According to PBEsol, CaHf2W2S6 [P4/mmm] (at 5 GPa) has a volume per atom of 18.1 Å³/atom.